We ran SG4 on the (100) surface of LaAgGa2Al (I-4m2) (t_film = 6.4 Å) and found that its surface energy σ is 1.40 J m-2. We ran r²SCAN on the (100) surface of Y5SiSe5 (C2/m) (t_film = 18.2 Å) and found that its surface energy σ is 1.26 J m-2. When the (010) surface of La2CoPtGe4 (Amm2) (t_film = 8.6 Å) is calculated with HSE (remark: doubtful: it includes the strain energy of another functional's geometry), the surface energy σ is 1.32 J m-2. We ran GGA-PBEsol on the (100) surface of VPt4 (I4/m) (9.2 Å film) and found that its surface energy σ is 2.66 J m-2.